DFT results

With r2SCAN, we obtain for Pd$_{2}$LuGe (Pnma) an interband ε2 (3 eV) of 12 and an interband ε2 (5 eV) of 7.2.
With r2SCAN, we obtain for Pt$_{3}$TiCa$_{2}$Si$_{4}$ (P$\bar{4}$m2) a states at the Fermi level per eV per atom of its element (Ca 3d) of 0.22, a states at the Fermi level per eV per atom of its element (Ti 3d) of 1.08, a states at the Fermi level per eV per atom of its element (Pt 5d) of 0.23 and a states at the Fermi level per eV per atom of its element (Si 3p) of 0.30.
Calculations on L12 triiron aluminide with r2SCAN yield a net magnetic moment of 1.80 μB/atom. When Fe3Al (Fm-3m) is measured, the saturation moment per atom is 1.3 μB.
Calculations on Co$_{4}$Zr$_{4}$Y$_{5}$ (I4/m) with r2SCAN yield a shear modulus of 36.4 GPa, a Young's modulus of 93.3 GPa, a Poisson ratio of 0.28, a density of 5.96 g/cm³, a hydrostatic bulk modulus of 71.5 GPa and a universal anisotropy index of 0.15.
With r2SCAN+rVV10, we obtain for SrRa$_{2}$N$_{2}$ (P$\bar{3}$m1) an interband ε2 (3 eV) of 12 and an interband ε2 (5 eV) of 3.8.
With HSE06, we obtain for Li2Ag3OsO6 (C2/m) a theoretical band gap of 1.05 eV.
Calculations on AlFe$_{8}$Zr$_{3}$ (R3m) with r2SCAN yield a shear modulus of 79.2 GPa, a Young's modulus of 200 GPa, a Poisson ratio of 0.26, a density of 7.23 g/cm³, a hydrostatic bulk modulus of 141 GPa and a universal anisotropy index of 0.17.
With r2SCAN shifted to the HSE06 gap, we obtain for Cd(NO3)(OH) (P21/c) a refractive index at long wavelengths of 1.72, an electronic permittivity of 2.95, a refractive index at 589 nm of 1.74, a birefringence at long wavelengths of 0.166, a birefringence at 589 nm of 0.175 and a Abbe number of 39.
With r2SCAN, we obtain for Zn$_{2}$AuAgBa (Imm2) a permittivity at 633 nm (ε1) of -13 and a permittivity at 633 nm (ε2) of 12.
Calculations on PuCuKBr$_{5}$ (C2/c) with r2SCAN+rVV10 yield a mean electron effective mass of 21.00 m_e.
Calculations on AgYCaTeSe$_{2}$ (Cmcm) with r2SCAN yield a r2SCAN gap without the coupling of 1.23 eV.
Calculations on Sn$_{2}$Be$_{2}$AsP$_{3}$ (C2) with r2SCAN yield an elastic constant (C44) of 66.0 GPa, an elastic constant (C55) of 48.3 GPa, an elastic constant (C66) of 65.4 GPa, an elastic constant (C15) of -12.2 GPa, an elastic constant (C25) of -0.9 GPa and an elastic constant (C35) of 12.3 GPa.